Simulation summary

gas-phase dissociative ionization e⁻ + nacnac → CH3NC(CH3)CHC(CH3)N⁺ (rearranged) + CH3 + 2 e⁻, parent molecule: the neutral radical of the N,N'-dimethyl-2,4-pentanediiminato ligand / ωB97M-V//ωB97X-D3(BJ) (remark: not checked against measurements) / thermodynamic threshold energy at 0 K 8.44 eV
the gas-phase dissociative ionization e⁻ + BH(NH3) → B(NH3) + H⁺ + 2 e⁻ / B2GP-PLYP-D3(BJ)//ωB97X-D3(BJ) (remark: not checked against measurements; a ground state's spin is unsure) / thermodynamic threshold energy at 0 K 17.12 eV
the gas-phase dissociative electron attachment e⁻ + AlCl2(OEt) → AlCl(OEt) + Cl⁻ / r2SCAN-D4//ωB97X-D3(BJ) (remark: not checked against measurements) / thermodynamic threshold energy at 0 K 1.38 eV
GeBr3⁻ + Cl dissociation channel of electron attachment to an isolated GeClBr3 molecule / r2SCAN-D4//ωB97X-D3(BJ) (remark: not checked against measurements) / thermodynamic threshold energy at 0 K -0.17 eV
the gas-phase dissociative electron attachment e⁻ + SbHF → SbF⁻ + H / PBE0-D3(BJ)//ωB97X-D3(BJ) (remark: not checked against measurements) / thermodynamic threshold energy at 0 K 1.22 eV
e + CF3OCF3 → F + CF3OCF2+ + 2e (dissociative ionization, gas phase), parent molecule: bis(trifluoromethyl) ether / CCSD(T)//ωB97X-D3(BJ) / thermodynamic threshold energy at 0 K 13.55 eV
gas-phase dissociative electron attachment e⁻ + Et2S2 → CH3CH2SS + C2H5⁻, parent molecule: diethyl disulfide / B2GP-PLYP-D3(BJ)//ωB97X-D3(BJ) (remark: not checked against measurements) / thermodynamic threshold energy at 0 K 2.71 eV
gas-phase dissociative ionization e⁻ + Mg(allyl)2 → Mg(allyl) + allyl⁺ + 2 e⁻ / CCSD(T)//ωB97X-D3(BJ) (remark: not checked against measurements) / thermodynamic threshold energy at 0 K 10.32 eV
the gas-phase dissociative electron attachment e⁻ + CFCl2I → CFCl2 + I⁻ / CCSD(T)//ωB97X-D3(BJ) (remark: not checked against measurements) / thermodynamic threshold energy at 0 K -1.08 eV
gas-phase dissociative electron attachment e⁻ + TeH(OEt) → Te(OEt) + H⁻ / r2SCAN-D4//ωB97X-D3(BJ) (remark: not checked against measurements) / thermodynamic threshold energy at 0 K 1.88 eV
gas-phase EI fragmentation pathway Co(SiH3)(CO)2 + e⁻ → [Co(SiH3)(CO)]⁺ + CO + 2e⁻ / r2SCAN-D4//ωB97X-D3(BJ) (remark: not checked against measurements; a ground state's spin is unsure) / thermodynamic threshold energy at 0 K 8.80 eV
gas-phase dissociative electron attachment e⁻ + Pd(hfac) → Pd + hfac⁻, hfac: hexafluoroacetylacetonato / r2SCAN-D4//ωB97X-D3(BJ) (remark: not checked against measurements) / thermodynamic threshold energy at 0 K -0.61 eV
gas-phase dissociative ionization e⁻ + GaH2(NMe2) → GaH2 + NMe2⁺ + 2 e⁻ / ωB97M-V//ωB97X-D3(BJ) (remark: not checked against measurements; a ground state's spin is unsure; the ion is taken intact, though it has a lower isomer) / thermodynamic threshold energy at 0 K 12.22 eV
gas-phase dissociative electron attachment e⁻ + Hf(OiPr) → Hf + OiPr⁻ / ωB97M-V//ωB97X-D3(BJ) (remark: not checked against measurements; an atom's spin-orbit lowering may be too small) / thermodynamic threshold energy at 0 K 3.52 eV
gas-phase dissociative ionization e⁻ + AlH3(NHMe2) → AlH2(NHMe2)⁺ + H + 2 e⁻ / r2SCAN-D4//ωB97X-D3(BJ) (remark: not checked against measurements) / thermodynamic threshold energy at 0 K 9.03 eV
gas-phase dissociative ionization e⁻ + InCl3(NMe3) → InCl2(NMe3)⁺ + Cl + 2 e⁻ / B2GP-PLYP-D3(BJ)//ωB97X-D3(BJ) (remark: not checked against measurements) / thermodynamic threshold energy at 0 K 10.74 eV
dissociative electron attachment to gas-phase MoO2Cl2(OH2) giving MoO2Cl(OH2)⁻ (a weakly bound complex of fragments) + Cl / r2SCAN-D4//ωB97X-D3(BJ) (remark: not checked against measurements; a ground state's spin is unsure) / thermodynamic threshold energy at 0 K 1.89 eV
e + RhCl2 → Cl + RhCl+ + 2e (dissociative ionization, gas phase) / B2GP-PLYP-D3(BJ)//ωB97X-D3(BJ) (remark: not checked against measurements) / thermodynamic threshold energy at 0 K 12.03 eV
YF2⁻ + F dissociation channel of electron attachment to an isolated YF3 molecule / B2GP-PLYP-D3(BJ)//ωB97X-D3(BJ) (remark: not checked against measurements) / thermodynamic threshold energy at 0 K 5.46 eV
CF3CF⁻ + F dissociation channel of electron attachment to an isolated C2F5 molecule, parent molecule: pentafluoroethyl radical / CCSD(T)//ωB97X-D3(BJ) (remark: not checked against measurements) / thermodynamic threshold energy at 0 K 2.91 eV
the gas-phase dissociative ionization e⁻ + nPrNH2 → NH2CH2CH2⁺ (rearranged) + CH3 + 2 e⁻, parent molecule: propylamine / r2SCAN-D4//ωB97X-D3(BJ) / thermodynamic threshold energy at 0 K 8.76 eV
electron-induced heterolytic cleavage ZrF4 → ZrF3⁺ + F⁻ in the gas phase / B2GP-PLYP-D3(BJ)//ωB97X-D3(BJ) (remark: not checked against measurements) / thermodynamic threshold energy at 0 K 11.29 eV
Ti(NCO)3⁺ + NCO⁻ channel in the electron-impact ion-pair dissociation of gas-phase Ti(NCO)4 / PBE0-D3(BJ)//ωB97X-D3(BJ) (remark: not checked against measurements) / thermodynamic threshold energy at 0 K 8.93 eV
gas-phase dissociative ionization e⁻ + SnH2(tBu) → SnH2⁺ (as loosely held pieces) + tBu + 2 e⁻ / CCSD(T)//ωB97X-D3(BJ) (remark: not checked against measurements) / thermodynamic threshold energy at 0 K 9.15 eV
gas-phase dissociative ionization e⁻ + SiMe2(nPr) → SiMe2⁺ + nPr + 2 e⁻ / CCSD(T)//ωB97X-D3(BJ) (remark: not checked against measurements) / thermodynamic threshold energy at 0 K 10.36 eV
the gas-phase dissociative ionization e⁻ + SiF2ClI → SiFClI + F⁺ + 2 e⁻ / CCSD(T)//ωB97X-D3(BJ) (remark: not checked against measurements) / thermodynamic threshold energy at 0 K 23.98 eV
gas-phase dissociative electron attachment e⁻ + SiH3(SiMe3) → SiH3 + SiMe3⁻ / PBE0-D3(BJ)//ωB97X-D3(BJ) (remark: not checked against measurements) / thermodynamic threshold energy at 0 K 2.53 eV
gas-phase dissociative ionization e⁻ + HNsBu2 → CH3CHNHCH(CH3)CH2CH3 + C2H5⁺ + 2 e⁻, parent molecule: di-sec-butylamine / B2GP-PLYP-D3(BJ)//ωB97X-D3(BJ) (remark: this method's mean absolute error is over its lab check's limit) / thermodynamic threshold energy at 0 K 11.32 eV
gas-phase dissociative ionization e⁻ + SiF(OMe)3 → Si(OMe)3 + F⁺ + 2 e⁻ / PBE0-D3(BJ)//ωB97X-D3(BJ) (remark: not checked against measurements) / thermodynamic threshold energy at 0 K 24.22 eV
the gas-phase dissociative ionization e⁻ + SiHCl2 → SiHCl⁺ + Cl + 2 e⁻ / PBE0-D3(BJ)//ωB97X-D3(BJ) (remark: not checked against measurements) / thermodynamic threshold energy at 0 K 12.52 eV
gas-phase EI fragmentation pathway ZnCl(OCH2CF3) + e⁻ → [ZnCl]⁺ + OCH2CF3 + 2e⁻ / B2GP-PLYP-D3(BJ)//ωB97X-D3(BJ) (remark: not checked against measurements) / thermodynamic threshold energy at 0 K 12.68 eV
electron-induced heterolytic cleavage TaHCl2 → TaHCl⁺ + Cl⁻ in the gas phase / ωB97M-V//ωB97X-D3(BJ) (remark: not checked against measurements) / thermodynamic threshold energy at 0 K 9.15 eV